Calculated properties

At the WC level, a Zn substitutional on In in hexagonal InAl2C (P63/mmc, No. 194) (1 out of 8) shows a density of states N(E) averaged over approximately EF ± 0.4 eV of 0.190 states/eV per atom.

According to r2SCAN, the (110) surface plane of cubic FeRh2In (Fm-3m, No. 225) (t_film = 6.5 Å) has a surface energy σ of 1.66 J/m^2.

At the PBEsol level, the (111) surface plane of L12 Fe3Ni (Pm-3m, No. 221) (t_film = 4.0 Å) shows a mean distance to the closest neighbouring atom of 2.457 Å, a separation of the film's two opposite outermost atomic planes of 2.119 Å and a min. internuclear distance of 2.455 Å.

At the r2SCAN+D3(BJ)-ATM level, a vanadium substitutional on Ta in a sheet of TaTe2 (1 out of 12) shows a WF of 5.03 eV.

According to optPBE-vdW, a (11-20) surface slab of V2AlC (around 7 Å in thickness, indices relative to the ordered structure's axes, outermost Al exchanged for Sn) has a WF of 4.10 eV.

According to HSE06, the (100) surface plane of tetragonal MoIr8 (I4/mmm, No. 139) (t_film = 4.1 Å) (remark: doubtful: it includes the strain energy of another functional's geometry) has a surface energy σ of 3.23 J/m^2.

At the r2SCAN level, a Li substitutional on Ta in trirutile Ta2VO6 (1 out of 8) (remark: not the ground state) shows a length of lattice vector a of 4.700 Å, a length of lattice vector c of 9.147 Å, an average distance from the dopant site to its 6 nearest neighbors of 2.127 Å and an atomic volume change ΔΩ/Ω0 of -2.627 %.

At the r2SCAN level, the (100) surface plane of orthorhombic HfZr2N (Cmc21, No. 36) (t_film = 8.0 Å) shows a WF of 3.06 eV.

According to optB88-vdW, Bi4SeS (P-3m1) has a density of states N(E) averaged over approximately EF ± 0.4 eV of 0.497 states/eV per atom.

At the HSE12 level, the (001) surface of TiCo (Cmcm) (7.9 Å film) shows a WF of 4.50 eV.

At the PBEsol level, trigonal Mg6IrBi2 (P31m, No. 157) shows a length of lattice vector a of 8.039 Å and a length of lattice vector c of 3.612 Å.

At the HSE06 level, the (11-20) surface plane of rhombohedral BaLaNO (R3m, No. 160) (t_film = 9.4 Å) shows a conduction band minimum below the vacuum level of 1.04 eV.